Calculated properties

According to G0W0 from r2SCAN, MgSr2BaSi2O8 (space group P-3m1) has a computed electronic energy gap Eg in the G0W0 approximation of 7.93 eV.